monoclinic Sr₄YSc₇O₁₆ [Pm, #6], under 4 GPa pressure | DFT-HSE06 | computed minimum direct energy gap 5.176 eV
IrRh2Te3S6 [C2/m] | SCAN+rVV10 | electronic DOS in a window of about ±0.4 eV centered on the Fermi energy 0.271 states/eV per atom
trigonal Ga₂AlN₂As [P3m1, #156], under 4 GPa pressure | PET-MAD-S 1.6 (machine-learned potential) | lowest zone-center optical phonon frequency (negative if imaginary) 45.65 cm^-1
BeCdHg3S5 [R3m] | DFT-HSE06 (remark: without LO-TO splitting) | highest optical phonon frequency at Γ 621 cm^-1
PtCuNi2 [P4/mmm] | DFT-HSE06 | V/N 12.8 A^3/atom
tetragonal VIn₂F₄ [I4/mmm, #139] | DFT-r2SCAN | stiffness matrix element C44 -2.48 GPa | largest on-site spin moment 1.739 Bohr magnetons
tetragonal Ta₂W₂Ir [I4/mmm, #139] | optB88-vdW | electronic DOS in a window of about ±0.2 eV centered on the Fermi energy 0.780 states/eV per atom
monoclinic Zn₄SSe₃ [Cm, #8], biaxially strained by -1.5% in the (001) plane | DFT-HSE06 | computed minimum direct energy gap 2.582 eV
trigonal AlSiCN [P3m1, #156], biaxially strained by -2.4% in the (0001) plane | DFT-r2SCAN | lattice parameter a 3.017 Å | unit cell dimension c 5.064 Å | density 3.374 g cm⁻³ | average nearest-neighbor distance ⟨d_NN⟩ 1.829 Å | minimum distance from C to its nearest neighbors 1.837 Å | largest C–ligand distance in the first coordination shell 1.992 Å
trigonal ScAl₃N₄ [P3m1, #156], under biaxial strain of -3% in the (0001) plane, other dimensions fixed | WC | computed minimum direct energy gap 2.849 eV
monoclinic K₃LuBr₆ [C2/m, #12], keeping the K₃LaBr₆ lattice | DFT-PBEsol (remark: without LO-TO splitting) | highest optical phonon frequency at Γ 157 cm^-1
Ba3Ca [P-6m2] | SevenNet-0 (machine-learned potential) | V/N 59.0 A^3/atom